Calculated properties

Compound, Symmetry, Method, Result
tetragonal TiPtAu, P4/nmm, r²SCAN, field gradient Vzz (Au) -17.1 ×10²¹ V/m²; field gradient's asymmetry (Au) 0.00; quadrupole coupling size (Au) 226 MHz; highest NQR line (Au) 113 MHz
Hf4Fe3Ir, Pmmm, r²SCAN, field gradient Vzz (Ir) 16.4 ×10²¹ V/m²; field gradient's asymmetry (Ir) 0.37; quadrupole coupling size (Ir) 324 MHz; highest NQR line (Ir) 166 MHz
orthorhombic K2HgI3Br, Ama2, r2SCAN+rVV10, field gradient Vzz (Hg) 11.1 ×10²¹ V/m²; field gradient's asymmetry (Hg) 0.09; quadrupole coupling size (Hg) 104 MHz; highest NQR line (Hg) 52.1 MHz
monoclinic HgGeI4, C2/m, r2SCAN+rVV10, field gradient Vzz (Hg) 1.51 ×10²¹ V/m²; field gradient's asymmetry (Hg) 0.38; quadrupole coupling size (Hg) 14.2 MHz; highest NQR line (Hg) 7.25 MHz